Computed values

Compound, Symmetry, Method, Result, measured
face-centered cubic iridium, -, DFT-PBEsol, elastic stiffness coefficient c44 285.0 GPa; Voigt-Reuss-Hill Poisson ratio ν_VRH 0.238; longitudinal sound velocity v_l (polycrystalline) 5.601 km/s; polycrystalline transverse sound velocity 3.283 km/s; Debye temperature from elastic constants 448.9 K, "C44 = 256 GPa (single crystal, 300 K), Poisson's ratio = 0.26 (fcc, 298 K, annealed), longitudinal speed of sound = 5380 m/s (fcc, 293 K), transverse speed of sound = 3.05 km/s (fcc), Debye temperature = 425 K (A1)"
BCHf2, R-3m, DFT (LDA), E_f -0.72 eV atom⁻¹, -